PBEsol gives BiCsLiTl (R3m, no. 160) an elastic modulus C13 of 10.46 GPa, an elastic modulus C33 of 22.06 GPa, an elastic modulus C44 of 9.63 GPa, a νH of 0.274, a longitudinal acoustic velocity (polycrystalline average) of 2.139 km s⁻¹ and a polycrystalline shear wave velocity of 1.194 km s⁻¹.
PBEsol predicts that CoAgAl2 (P-3m1) has an elastic modulus C13 of 85.83 GPa, an elastic modulus C33 of 251.5 GPa, an elastic modulus C44 of 60.01 GPa, a largest on-site spin moment of 0.667 μB, a νH of 0.296 and a longitudinal acoustic velocity (polycrystalline average) of 5.740 km s⁻¹.